DFT results

Crystal, Symmetry, Method, Result
CuSnO₂, "P4mm, No. 99", PBE+D3(BJ), density 5.828 g/cm³; mean distance to the nearest neighbour 2.032 Å; lattice constant a 3.847 Å; mean distance from the Cu site to its 4 nearest neighbours 1.955 Å
HgTiNSb, "P3m1, No. 156", PBE, density 6.569 g/cm³; mean distance to the nearest neighbour 2.188 Å